Computed values

rutile TiO2, substitutional osmium impurity at the titanium site (Os_Ti), charge 0, spin 1, about D2h symmetry, nucleus: Os with 6 O at 1.95 to 2.01 Å, part of the defect and with the most spin by PBEsol on HSE06 geometries (remark: transition-metal guests' couplings missed their lab check; the orbital term is left out, and may be large; the isotropic part lacks core polarization) => ¹⁸⁹Os anisotropic hyperfine parameter b (A_∥ = a + 2b) 33.7 MHz